{"compound": "MgCdZn2O4", "space_group": "P-42m", "system": "Bi substituting for Mg, 1 in 4", "method": "DFT-HSE06", "ΔE_sub [eV]": 5.30}
{"compound": "tritin tetroxide (Sn₃O₄)", "space_group": "P2₁/c, monoclinic", "system": "platinum-on-tin substitution (PtSn) (6-fold site), 1-in-12 replacement", "method": "r2SCAN+rVV10", "ΔE_sub [eV]": 4.05}
{"compound": "Ba₂LuBiO₆", "space_group": "C2/m, monoclinic", "system": "germanium-on-bismuth substitution (GeBi), 1-in-4 replacement", "method": "SevenNet-0 (machine-learned potential)", "ΔE_sub [eV]": -0.79}
{"compound": "BaSc₄Al₅", "space_group": "P4/mmm, tetragonal", "system": "gallium-on-aluminum substitution (GaAl) (site 3 of 3), 1-in-20 replacement", "method": "DFT-r2SCAN", "ΔE_sub [eV]": -0.26}
{"compound": "delafossite ScCuO2", "space_group": "R-3m", "system": "Fe substituting for Cu, 1 in 7", "method": "DFT-HSE06", "remark": "doubtful: it includes the strain energy of another functional's geometry", "ΔE_sub [eV]": 0.07}
{"compound": "β-ditantalum nitride", "system": "lead-on-tantalum substitution (PbTa), 1-in-18 replacement", "method": "DFT-PBEsol", "ΔE_sub [eV]": 4.83}
{"compound": "Cu2TlInS4", "space_group": "I-4", "system": "Si substituting for Tl, 1 in 4", "method": "DFT-PBEsol", "ΔE_sub [eV]": -0.20}
{"compound": "wurtzite-derived ZnSiN2", "system": "B substituting for Zn, 1 in 8", "method": "r2SCAN+D4", "remark": "doubtful: it includes the strain energy of another functional's geometry", "ΔE_sub [eV]": 3.50}
{"compound": "La₂PdCu₃Al₄", "space_group": "C222, orthorhombic", "system": "silver-on-copper substitution (AgCu) (4-fold site), 1-in-9 replacement", "method": "SevenNet-0 (machine-learned potential)", "ΔE_sub [eV]": 0.13}
{"compound": "Sn₂TiO₄", "space_group": "P4₂/mbc, tetragonal", "system": "molybdenum-on-tin substitution (MoSn), 1-in-8 replacement", "method": "DFT-r2SCAN", "ΔE_sub [eV]": 2.09}
{"compound": "Sr₃Pd", "space_group": "Cmcm, orthorhombic", "system": "barium-on-strontium substitution (BaSr) (14-fold site), 1-in-18 replacement", "method": "DFT-HSE06", "ΔE_sub [eV]": 0.02}
{"compound": "Zr₃FeSi₃", "space_group": "C2/m, monoclinic", "system": "manganese-on-iron substitution (MnFe), 1-in-6 replacement", "method": "DFT-PBEsol", "ΔE_sub [eV]": 0.35}